Computed values

According to HSE06 + SOC, free holes in MgBeS<sub>2</sub> (I-42d) has a Seebeck coefficient at 900 K (doping 1e+18 per cm³) of 774 μV/K, a Seebeck coefficient at 900 K (doping 1e+19 per cm³) of 576 μV/K, a Seebeck coefficient at 900 K (doping 1e+20 per cm³) of 379 μV/K and a Seebeck coefficient at 900 K (doping 1e+21 per cm³) of 193 μV/K.